First-principles data

| compound | space group | system | method | result | measured |
|---|---|---|---|---|---|
| rocksalt titanium mononitride | Fm-3m, No. 225 | - | LAK | elastic constant C44 164.1 GPa | C44 = 170 GPa (cubic) |
| La2FeAlO6 | R-3, No. 148 | biaxially strained by +3% in the (0001) plane | DFT (PBEsol) | volume 11.2 Å³ per atom | - |
| PbVCSn | Pmm2 | - | PET-MAD-S 1.6 (machine-learned potential) | lowest optical phonon at the zone centre (negative if imaginary) -52.17 cm⁻¹ | - |
| ZrSi2O6 | C2 | +1.2% uniaxial strain along [010] | PET-MAD-S 1.6 (machine-learned potential) | energy relative to the unstrained cell 0.337 meV/atom; uniaxial stress, positive in tension 0.579 GPa | - |